Computed values

## ordered Mg₀.₅Zn₀.₅O [P3m1]
PBE results
remark: without LO-TO splitting
ω_max(Γ): 516 cm^-1

## InI3, sheet
HSE06+D3(BJ) results
calculated minimum direct band gap: 2.859 eV